Calculated properties

HSE06 predicts that Ba substituting for Rb (next to 4 Au and 2 Br) in Rb3AuBr2 [I4/mmm] (1 in 15) has a computed max. energy gap near E_F of 3.157 eV and a computed E_gap (HOMO-LUMO) of 0.000 eV.

r2SCAN+SOC predicts that a (311)-oriented surface of AuIn2 [Fm-3m] (11.8 Å film) has a work function Φ of 4.41 eV.

optPBE-vdW predicts that Ir_Cu in Cu3AsS4 [P-43m] (1 in 12) has an electronic density of states near the Fermi level (within about 0.4 eV) of 0.379 states/eV per atom.

HSE06 predicts that a (101)-oriented surface of Pt5Al [P4/mmm] (10.8 Å film) has a computed VBM–CBM gap of 0.00 eV.